Calculated properties

Compound; Space group; System; Functional; Remark; Result
Pb4SnSe2Te3; R3m; -; TASK; -; hole effective mass mh* harmonically averaged over directions 0.211 m₀
CCl3F3Ge; C2/m; on the lattice of CCl3F3Si; r2SCAN+D3(BJ); doubtful; hole effective mass mh* harmonically averaged over directions 3.474 m₀
Bi2WO6; C2/m; uniaxially strained by -1.5% along [010]; AK13; doubtful; hole effective mass mh* harmonically averaged over directions 2.361 m₀
C10H6B2F4N4; C2/m; under an applied pressure of 4 GPa; r2SCAN+D3(BJ); doubtful; hole effective mass mh* harmonically averaged over directions 4.174 m₀
YTlSeTe; P-6m2; -; r2SCAN; -; "hole effective mass mh* harmonically averaged over directions 0.270 m₀; shear modulus (VRH average) 21.13 GPa; VRH Young's modulus 53.44 GPa; C11 65.52 GPa; C12 23.35 GPa"
Ba5SrTi4O14; Amm2; -; r2SCAN; doubtful; hole effective mass mh* harmonically averaged over directions 1.432 m₀
Au4CdHgBr8; Amm2; -; PBEsol; doubtful: it relaxed to a cell whose proportions differ from the given one's by over 8%; "hole effective mass mh* harmonically averaged over directions 0.854 m₀; median energy of optical transitions 5.291 eV"
CsCrTe2; R3m; +0.5% equibiaxial strain in (0001); r2SCAN; -; "hole effective mass mh* harmonically averaged over directions 0.701 m₀; largest atomic spin magnetic moment 3.418 μB; energy difference ΔE with respect to the unstrained lattice 0.321 meV per atom; average in-plane stress (tensile positive) 0.340 GPa"
CsRbCu2SSe; Amm2; -; BLYP+D3; doubtful; hole effective mass mh* harmonically averaged over directions 0.642 m₀
CH7N7O4; Pc; at 4 GPa; HSE06+D3(BJ); doubtful; hole effective mass mh* harmonically averaged over directions 4.668 m₀
wurtzite-kesterite Ag2ZnSiS4; -; under an applied pressure of 6 GPa; GLLB-SC; -; hole effective mass mh* harmonically averaged over directions 0.835 m₀
HgZn3S4; P3m1; +1% equibiaxial strain in (0001); GLLB-SC; -; hole effective mass mh* harmonically averaged over directions 0.518 m₀
BaAl2ZrO6; P21/c; -1.2% biaxial strain in the (001) plane; PBEsol; -; "hole effective mass mh* harmonically averaged over directions 1.393 m₀; energy difference ΔE with respect to the unstrained lattice 2.339 meV per atom; average in-plane stress (tensile positive) -2.152 GPa"
K2SnAs2; Ibam; -; PBEsol; -; hole effective mass mh* harmonically averaged over directions 1.237 m₀
CaV2Se4; C2/m; -; PBEsol; doubtful: the gap is so narrow that the bands may be inverted; hole effective mass mh* harmonically averaged over directions 1.790 m₀
BiNO2F6; Cmmm; -; LDA; doubtful: it relaxed to a cell whose proportions differ from the given one's by over 8%; hole effective mass mh* harmonically averaged over directions 3.219 m₀
CsCa2BiO5; Immm; -; PBEsol; doubtful: two programs disagree under PBEsol; hole effective mass mh* harmonically averaged over directions 1.781 m₀
CaHfPb2O6; F-43m; -; mBJ; doubtful; hole effective mass mh* harmonically averaged over directions 1.732 m₀
LiGaS2; I-42d; -; vdW-DF3-opt2; -; hole effective mass mh* harmonically averaged over directions 0.587 m₀
vacancy-ordered double perovskite Rb2SeBr6; Fm-3m; -; SCAN; doubtful; hole effective mass mh* harmonically averaged over directions 1.090 m₀
Ca2Sr2SiGe; P-4m2; -; HSE06; doubtful; hole effective mass mh* harmonically averaged over directions 0.641 m₀
Rb2CaMgSb2; P-4m2; under uniaxial strain of +1% in the [001] direction, other dimensions fixed; HSE06; doubtful; hole effective mass mh* harmonically averaged over directions 0.792 m₀
C12H8AgN5O3; C2; under an applied pressure of 6 GPa; rVV10; -; hole effective mass mh* harmonically averaged over directions 3.565 m₀
PbBi2Te2Se2; P2/m; uniaxially strained by +1.5% along [100]; revTPSS; -; hole effective mass mh* harmonically averaged over directions 0.232 m₀